ZrSiO4 in I41/amd, vacancy of Zr, in its lowest form at each charge; HSE (remark: a doubtful state; not checked against measurements); defect level E(-2/-4) − Ev, hydrostatic strain with ΔV/V₀ = -1.5%: 2.151 eV; defect level E(-2/-4) − Ev, hydrostatic strain with ΔV/V₀ = +1.5%: 2.013 eV; ε(-2/-4) − E_VBM at -2% biaxial (001) strain: 2.186 eV; ε(-2/-4) − E_VBM at +2% biaxial (001) strain: 2.000 eV; ε(-2/-4) − E_VBM for the lowest-energy orientation under [100] uniaxial stress at -1% strain: 2.133 eV; ε(-2/-4) − E_VBM for the lowest-energy orientation under [100] uniaxial stress at +1% strain: 2.088 eV
reaction Ir(O)H(g) + e⁻ → IrO⁺(g) + H⁻(g) + e⁻; CCSD(T)//ωB97X-D3(BJ) (remark: not checked against measurements; some of this molecule's thresholds have a large triples correction); thermochemical onset at 0 K: 11.68 eV
m-HfO2, S-on-O substitution neighboring H at an interstitial site, charge -1, at a 3-fold site of O, C1 symmetry, local vibrational mode: the 2nd highest of 3; r²SCAN; mode kinetic energy fraction on the defect H: 0.97
CHC on CO-precovered Ru(0001) (7.9 CO/nm²), surface cell area 1.02 nm²; rev-vdW-DF2; net atoms-in-molecules (AIM) charge of the adsorbate: -0.68 e; change in work function due to adsorption: 0.14 eV; highest harmonic wavenumber of the adsorbate: 3032 cm-1
initially bare Al(111), after adsorbing 4.8 Br per nm², removal of one surface atom as AlBr(g), 0.83 nm² cell; rev-vdW-DF2//r2SCAN+rVV10 (remark: not checked against measurements; a rebuilt layer, which a real surface needn't reach; an upper bound); energy of removal at the most favourable site found, using surface ligands where any are needed: 1.89 eV
P21/c HfO2 with 25% of the cations replaced by Ge, zero stress, one Hf24Ge8O64 special quasirandom structure (SQS); DFT-LDA (remark: the monoclinic phase is strongly distorted); one third of the trace of the static dielectric tensor at fixed strain: 20.2; minimum principal static dielectric constant (clamped, constant strain): 15.3; middle principal static relative permittivity at fixed strain: 18.8; greatest principal value of the static relative permittivity tensor at zero strain change: 26.4
amorphous Al2O3 layer between (001)-oriented TaN electrodes with an additional 4.8 oxygen atoms per square nanometre, Ta atom (bonded to 5 N at 2.04 to 2.31 Å; 2.0 Å from the defect's centre; in the electrode's outer plane) at an O vacancy (2.0 Å into the amorphous Al2O3 from the electrode's outer plane) in a stack; r2SCAN ΔSCF (remark: atoms' shifts narrowly missed their lab check; one small model of the interface; the stack has a lower, rebuilt form; a lower structure may be missing); Ta 4f core-level shift (CLS) referenced to the same atom in the defect-free cell: -0.73 eV
a-InGaZnO (In:Ga:Zn = 2:2:1), In atom (bonded to 6 O at 2.08 to 2.21 Å), pristine, quenched model 1; HSE06 on r2SCAN geometries (remark: such values missed their lab check, which had only other elements; a learned potential made the glass); C_Q (e²qQ/h) of ¹¹⁵In: 67 MHz
reaction ScCl3(OH2)(g) + e⁻ → ScCl2(OH2)⁺(g) + Cl⁻(g) + e⁻; r2SCAN-D4//ωB97X-D3(BJ) (remark: not checked against measurements); thermochemical onset at 0 K: 7.90 eV
SiH3 on Si-terminated TaSi2(10-12); rev-vdW-DF2; shortest bond between an Si atom of the adsorbate and an Si atom of the surface: 2.32 Å; nearest-neighbour Si_ads–Ta_surf distance: 2.86 Å; nearest-neighbour H_ads–Ta_surf distance: 2.00 Å; longest intra-adsorbate Si-H bond length: 1.60 Å
CHC(ads) on Mo(110); r2SCAN+rVV10//rev-vdW-DF2 (remark: the same calculation in rev-vdW-DF2 missed its lab check); ΔEf [CH4(g)/H2(g) reference]: 1.18 eV
H atom loss from gaseous BHFCl to form BFCl; CCSD(T)//ωB97X-D3(BJ) (remark: not checked against measurements); bond dissociation energy (BDE) at 0 K: 4.53 eV
bare, unpassivated (0001) surface of the α polymorph of Al2O3, surface O atom (bonded to 2 Al, and to Si of the adsorbate; 0.4 Å above the adsorbate-free surface's top heavy atom) beside reacted SiMe3(OMe) (split into C3H9OSi (on Al and O) and CH3 (on Al)), areal coverage of 0.73 per square nanometer; HSE06 ΔSCF on r2SCAN+rVV10 geometries (remark: its lab check passed, but had no case like this; other products may be lower); O 1s core-electron binding energy (CEBE) from the adsorbate-free substrate's vacuum level on a scale anchored to one measured line: 536.60 eV; binding energy offset of the oxygen 1s photoemission peak from the substrate's own peak: 1.36 eV
pair of neutral He and Ag atoms in vacuum, lowest-energy electronic state found; scalar-relativistic r2SCAN; E(next) − E(lowest) for the electron configurations found at R = 0.07 Å: 0.20 eV; E(next) − E(lowest) for the electron configurations found at R = 0.1 Å: 0.27 eV; E(next) − E(lowest) for the electron configurations found at R = 0.125 Å: 0.32 eV; E(next) − E(lowest) for the electron configurations found at R = 0.15 Å: 0.34 eV; E(next) − E(lowest) for the electron configurations found at R = 0.2 Å: 0.38 eV; E(next) − E(lowest) for the electron configurations found at R = 0.25 Å: 0.52 eV
Rh_2 cluster on TiN(111) with F at 100% of the next-layer N sites, lowest-energy configuration found, surface reaction allowed; GGA-PBEsol (remark: the same calculation in r2SCAN+rVV10 missed its lab check; it reacts with the surface, and a lower structure may well be missing; an idealized termination); Eb = [n E_adatom/slab − E_cluster/slab − (n − 1) E_slab]/n: 1.10 eV; formation energy per atom with respect to bulk metal: 2.54 eV; average energy per atom needed to remove all atoms of the cluster from the surface to vacuum as free atoms: 4.14 eV
InAs in F-43m, Bi on As's site at the antiphase boundary on (110), after sliding sideways from the ideal structure, charge 0; r²SCAN; Q_Bader(Bi), site nearest the fault plane: -0.19 e; dNN(Bi), site closest to fault plane: 2.706 Å; Bader charge of Bi far from the fault: -0.50 e; nearest-neighbor distance of Bi far from the fault: 2.835 Å; ΔV_rel at a site remote from the fault plane: 16.7 Å3
amorphous Hf0.5Zr0.5O2/amorphous SiO2 heterostructure, O atom (bonded to 2 Si at 1.57 Å with an angle of 172°; 6.0 Å into the amorphous SiO2 from the interface) in a stack; HSE (remark: one small model of the interface); ground-state intrinsic atomic orbital (IAO) charge on the oxygen atom: -0.93 e
TiO2 in the rutile structure, (110) film strained 25% of the way to the lattice of SnO2, space group Ima2, the ideal rutile cell's axes a ≤ b, single domain at 0 K and fixed strain; DFT-LDA (remark: the same calculation in r2SCAN+rVV10 missed its lab check; functionals disagree on whether it's polar; the cell is polar, so this may be a frozen ferroelectric's response; its symmetry isn't settled; undoped rutile TiO2 comes out much too soft); average total (electronic + ionic) dielectric constant: 500; out-of-plane static κ: 142; total (electronic + ionic) dielectric constant along a: 187; static dielectric constant along b: 187; static εr along c: 1130
InGaZnO4 in the amorphous state, Ga atom (neighbours O at 1.84, 1.84 and 1.94 Å; H at 1.54 Å; nearest metal Ga at 3.04 Å; 1.54 Å from the defect) at an O vacancy holding two H (charge 0; as two H on metals; the missing O was bonded to 2 In and 1 Ga; nearest metals In at 2.0 Å, Ga at 2.0 Å, In at 2.9 Å, Ga at 3.6 Å and Ga at 3.9 Å); LAK ΔSCF on r2SCAN geometries (remark: not checked against measurements; a learned potential made the glass; includes a lasting rearrangement of the glass); Ga 2p core-level binding energy shift relative to the Ga average in the defect-free film: -0.31 eV
[Ni(C2H7NO)(H2O)4]²⁺ in aqueous solution, octahedral, triplet, ligand bound by 1 alcohol OH and 1 amine N, protonated at coordinated alcohol O; ligand, in any protonation state: ethanolamine; ωB97M-V/SMD//B3LYP-D4 with no outer waters; Wiberg bond order of the Ni–N(amine) bond: 0.25; Wiberg bond order from Ni to the ligand's alcohol OH: 0.16; smallest Ni–O(water) Wiberg bond index (WBI): 0.15; highest WBI among the Ni–H2O bonds: 0.16
product complex of the gas-phase ligand exchange TiCpCl3 + Al(CH3)3 → Ti(CH3)CpCl2 + Al(CH3)2Cl, spin-zero state; ωB97X-D3(BJ); entropy difference ΔS vs. free reactants (298 K, 1 bar): -206.2 J/(mol K); chlorine–aluminum interatomic distance for the additional bond joining the reactants: 2.28 Å; Mayer bond order of the extra chlorine–aluminum bond connecting the two reactant fragments: 0.59; Hirshfeld fragment charge (first reactant): 0.08 e
3C-CSi in F-43m, N hopping between interstitial positions, path: the lowest for long-range travel, charge 0; r²SCAN (remark: a rival form or path lies close; not checked against measurements); migration barrier at a hydrostatic volumetric strain of -1.5%: 2.187 eV; migration barrier at a hydrostatic volumetric strain of +1.5%: 2.316 eV; Em at -2% biaxial (001) in-plane strain, most favourable orientation: 2.022 eV; Em at +2% biaxial (001) in-plane strain, most favourable orientation: 2.314 eV; migration energy at -1% strain under uniaxial stress along [110], most favorable orientation: 2.130 eV; migration energy at +1% strain under uniaxial stress along [110], most favorable orientation: 2.260 eV
tetragonal (P42/nmc) ZrO2 with La on 12.5% of the cation sites, Ge on 6.25% of the cation sites and compensating vacancies on 3.12% of the O sites, stress-free, one quasi-random Zr26La4Ge2O62 cell; DFT-LDA (remark: not checked against measurements; the tetragonal cell is distorted, and is tetragonal only on average); shortest pseudocubic lattice parameter: 5.088 Å; intermediate edge length of the pseudocubic cell: 5.129 Å; max(apc, bpc, cpc): 5.139 Å
amorphous SiO2 with 4.1 OH per nm² plus the O-MoCl4* groups left by O-H* + MoCl5 → O-MoCl4* + HCl, reaction MoCl4* + H2 → MoHCl3* + HCl, 1.45 nm² supercell; HSE06-D3(BJ)//r2SCAN+rVV10 (remark: not checked against measurements; one patch of a glass that a learned potential made; the precursor's own reaction is doubtful; the slab has a lower form); reaction energy including product desorption, relative to the separated reactants: 0.80 eV
oxygen vacancy in amorphous In–Ga–Zn–O (In:Ga:Zn = 2:1:3), 162-atom model no. 5; HSE06 (relaxed in HSE06) (remark: a learned potential made the glass; not checked against measurements); long-range migration barrier from the lowest-energy site, charge state +2: 1.39 eV
gas-phase dissociative electron attachment e⁻ + HfF2(NMe2) → HfF2⁻ + NMe2; r2SCAN-D4//ωB97X-D3(BJ) (remark: not checked against measurements); thermochemical onset at 0 K: 3.18 eV
gas-phase reaction PBr → P + Br; a collision-limit estimate on ωB97M(2)//PBE0-D3(BJ) (remark: not checked against measurements); upper bound on log10(k∞/s⁻¹) at 200 °C: -14.1; upper bound on log10(k∞/s⁻¹) at 300 °C: -9.1; upper bound on log10(k∞/s⁻¹) at 400 °C: -5.6
sinoite (N2OSi2), Si vacancy defect, charge -3, spin 1/2, about C1 symmetry, nucleus: Si with 2 O at 1.67 Å and 2 N at 1.67 to 1.74 Å, part of the defect, 1.67 Å from the atom with the most spin; DD-PBE0 on HSE06 geometries (remark: the isotropic part lacks core polarization); ²⁹Si isotropic hyperfine coupling constant: 30.1 MHz; anisotropic part b of the silicon-29 hyperfine interaction (where A∥ = a + 2b): -2.43 MHz
Nb in Im-3m, Cu hopping between interstitial positions; optB86b-vdW on r2SCAN geometries (remark: not checked against measurements; activation energies built on it missed their lab check); activation energy for migration in three dimensions: 0.04 eV
amorphous TiO2 surface bearing 4.1 OH groups per nm², reaction Ru(tmm)(CO)3 → Ru(tmm)(CO)2* + CO (Ru(tmm)(CO)3 = tricarbonyl(trimethylenemethane)ruthenium) at a full inhibitor layer of acetic acid (bound by AcOH + OH* → C2H3O2* + H2O; 4.1 per nm²), 1.46 nm² supercell; r2SCAN+rVV10 (remark: not checked against measurements; an unconfirmed saddle; one patch of a glass that a learned potential made); saddle-point energy relative to the isolated reactants: 1.15 eV; barrier height measured from the adsorbed state: 1.94 eV; TS energy on the inhibited surface relative to that on the uninhibited surface, each at its best site: 0.17 eV
a-InGaZnO (In:Ga:Zn = 2:1:1), In atom (with a share of the trapped electrons; neighbours O at 2.11, 2.18, 2.20, 2.26 and 2.26 Å; nearest metal In at 2.87 Å; 1.86 Å from the defect) at an O vacancy (charge 0; the missing O was bonded to 3 In; nearest metals In at 1.7 Å, In at 1.9 Å, In at 2.3 Å, In at 3.1 Å and Ga at 3.3 Å); r²SCAN (remark: a learned potential made the glass); ns(defect) − ns(no defect) within the same atom's sphere: 0.05
MoO3(010) (α phase, bare surface), ligand transfer O* + NbF5 → O-NbF4* + F*, which hands F to a top Mo atom (originally bonded to 6 O), 1.29 nm² surface cell; r2SCAN+rVV10 (remark: the slab may be too thin); r(F–Mo) for the newly formed bond, product: 1.87 Å; r(Nb–O) for the newly formed bond, product: 2.07 Å